Calculated properties

According to B3LYP-D4/C-PCM with 12 explicit outer waters, the water-solvated [Pd(NO3)2(H2O)2] complex (square planar, singlet, ligand bound by 2 O; ligand, in any protonation state: nitrate) has an avg. d(Pd–O_ligand) of 2.026 Å, a mean Pd–O(water) bond distance of 2.035 Å, a number of hydrogen bonds accepted from the solute by outer-shell water molecules of 4 and a H-bond count with outer waters (solute as acceptor) of 5.